Calculated properties

According to DFT-PBEsol, ordered Ga0.25Sc0.25Al0.5N [#8] has a calculated smallest direct gap of 2.049 eV.

According to DFT-HSE06, CsAgHfF6 [#149] has a calculated smallest direct gap of 5.460 eV.

At the HISS level, ordered Hg0.4Cd0.6S0.8Se0.2 [#160] shows a calculated smallest direct gap of 1.142 eV.

At the HSEsol level, ordered Cs0.5Rb0.5S [#44] shows a calculated smallest direct gap of 2.935 eV.

According to DFT-HSE06, La2Zn2AsSbO2 [#99] has a calculated smallest direct gap of 0.858 eV.

According to PBE0, ScZn2SbSO5 [#1] has a calculated smallest direct gap of 3.700 eV.

At the DFT (LDA) level, ordered Mg0.25Cd0.25Zn0.5S [#111] ((001) biaxial strain, ε = +2%) shows a calculated smallest direct gap of 1.645 eV.

According to DFT-HSE06, AgBi3O6 [#10] (with the lattice vectors of CuBi3O6) has a calculated smallest direct gap of 1.720 eV.

At the PBEsol0 level, KBaYWO6 [#216] shows a calculated smallest direct gap of 4.600 eV.

At the LMBJ level, CaSc2O4 [P21/m] shows a calculated smallest direct gap of 5.352 eV.

According to DFT-HSE06, ordered Mg0.4Cd0.6Se [#166] (under +1.8% shear between [1-100] and [11-20]) has a calculated smallest direct gap of 1.488 eV, an energy relative to the unstrained cell of 0.829 meV/atom and a shear stress of 0.671 GPa.

At the M06-HF level, ordered Pb2CdS1.5Se1.5 [#12] shows a calculated smallest direct gap of 5.928 eV.

According to mTASK, AgCuAl2S4 [#121] (with the lattice vectors of AgCuAl2Se4) has a calculated smallest direct gap of 2.353 eV.

At the DFT-HSE06 level, Zn2HgAsI3 [Pm] (+2.4% biaxial strain in the (010) plane, other dimensions held) shows a calculated smallest direct gap of 1.599 eV, an energy relative to the unstrained cell of 3.938 meV/atom and a mean in-plane stress, positive in tension of 0.677 GPa.

According to DFT-PBEsol, Ca2ZrTiO6 [C2/m] (on the lattice of Sr2ZrTiO6) has a calculated smallest direct gap of 2.709 eV.

At the r2SCAN+D3(BJ) level, Sr2ZnO3 [#62] ((100) biaxial strain, ε = -1%) shows a calculated smallest direct gap of 3.366 eV.

At the DFT-HSE06 level, Ca2BiBr [#166] (with the lattice vectors of Ca2BiI) shows a calculated smallest direct gap of 1.167 eV.

According to MGGAC, ordered Si0.5Ge0.25Sn0.25 [#156] ((10-10) biaxial strain, ε = -1%) has a calculated smallest direct gap of 0.388 eV.

According to HSEsol, KAg2PS4 [#121] has a calculated smallest direct gap of 2.814 eV.

When SrO (Fm-3m) is measured, the smallest direct gap is 5.79 eV (NaCl type, single crystal, 2 K, direct gap at X point). According to M05, rock-salt SrO [Fm-3m] has a calculated smallest direct gap of 6.161 eV.

At the DFT-HSE06 level, ordered Mg0.6Cd0.4Se [#166] shows a calculated smallest direct gap of 2.094 eV.

At the vdW-DF3-opt2 level, BaInGeH [#156] (with the lattice vectors of SrInGeH) shows a calculated smallest direct gap of 0.593 eV.

According to DFT-HSE06, LiCd2GaO4 [#121] (with the lattice vectors of LiZn2GaO4) has a calculated smallest direct gap of 2.588 eV.

According to M06, ScAuGe [#216] has a calculated smallest direct gap of 2.144 eV.

According to HSE06+D3, BrCl [#63] (+1% biaxial strain parallel to (100), zero out-of-plane strain) has a calculated smallest direct gap of 3.275 eV.

At the DFT-HSE06 level, Ba2NI [#166] shows a calculated smallest direct gap of 1.984 eV and a hole mass (harmonic mean over directions) of 1.602 m_e.

According to DFT-HSE06, KIrTe2 [#164] has a calculated smallest direct gap of 1.887 eV.

At the HISS level, RbK2ReO4 [#82] (5 GPa) shows a calculated smallest direct gap of 4.438 eV.

At the GLLB-SC level, GeTe2 [#43] ((001) biaxial strain, ε = -1.5%) shows a calculated smallest direct gap of 1.283 eV.

According to GW (G0W0@HSE06), ordered CsCdBr0.5Cl2.5 [#8] has a calculated smallest direct gap of 5.737 eV.

At the TPSS level, CsRbK2BeAs2 [#160] shows a calculated smallest direct gap of 1.125 eV.

According to TM, MgTiIrGa [#216] has a calculated smallest direct gap of 1.221 eV.